Calculated properties

Within PET-OMat-S (machine-learned potential), Zr3RuFe2 (P4/mmm) is found to have an average volume per atom of 16.5 Å³ per atom. the Pd6Ag2B (111) surface (Fm-3m) (18.5 Å thick) was studied in r2SCAN+SOC (remark: doubtful: it includes the strain energy of another functional's geometry), where its surface energy per unit area equals 1.29 J/m2. Within DFT-r2SCAN, Nb4Co4SiGe3 (P-43m) is found to have a bulk modulus K of 199 GPa. Within vdW-DF3-opt1, Cd3S2O (Cc) (remark: doubtful: it includes the strain energy of another functional's geometry) is found to have an enthalpy of mixing ΔH_mix from the P63mc end members CdO and CdS of 24.13 meV/atom. A phosphorus substitutional on sulfur (PS) (site 2 of 2) in Sc6Se2S3 (C2/m) (1 in every 9 substituted) was studied in DFT-PBEsol, where its density of electronic states g(E) within roughly 0.4 eV on either side of the Fermi level equals 0.491 states/eV per atom. Within DFT-r2SCAN, a neutral missing gallium atom (VGa) (8-fold site) in CaIrGa3 (I4mm) (25-site supercell) is found to have a density of electronic states g(E) within roughly 0.4 eV on either side of the Fermi level of 0.460 states/eV per atom. Within TASK, a tungsten substitutional on molybdenum (WMo) in Nb2Mo2AlC3 (P63/mmc) (dopant: W, 6.25%) is found to have a density of electronic states g(E) within roughly 0.4 eV on either side of the Fermi level of 0.412 states/eV per atom. SnSbTe3 (P21/m) was studied in DFT (LDA), where its density of electronic states g(E) within roughly 0.2 eV on either side of the Fermi level equals 0.471 states/eV per atom.